First-principles data

fluorinated β-Ga2O3(010), with 11.6 F per nm², reaction Ga* + 3 F* + C2H6(g) → Ga vacancy + GaF2(C2H5)(g) + HF(g) at a top Ga atom (originally bonded to 3 F and 2 O), 1.37 nm² cell; RPBE//r²SCAN+rVV10 (remark: r2SCAN+rVV10 missed its lab check on which materials etch; the surface is metastable, as it has a lower form); total reaction energy per atom removed 2.76 eV
gas-phase dissociation ZnCl(OEt) → ZnCl + OEt; CCSD(T)//ωB97X-D3(BJ) (remark: not checked against measurements; a structure keeps a stray imaginary mode); D_0 3.74 eV
surface-bound NO on the (321) facet of molybdenum, A = 1.11 nm²; r²SCAN+rVV10//rev-vdW-DF2 (remark: the surface itself rearranges); average adsorption energy per adsorbate at a coverage of 11.7 nm⁻² (negative if bound) -3.41 eV
an N dangling bond (backed by three Ga) with S in place of the N near the interface of Al2O3 on Al0.25Ga0.75N(0001), 1.2 Å into the Al0.25Ga0.75N from interface 2, the N face, (000-1), of Al0.25Ga0.75N against Al2O3; HSE06 (remark: one site in one model; not checked against measurements); passivation reaction energy (negative if exothermic) exchanging atoms with orthorhombic S8 and N2 molecules (Fermi level at mid-gap of Al0.25Ga0.75N) -1.94 eV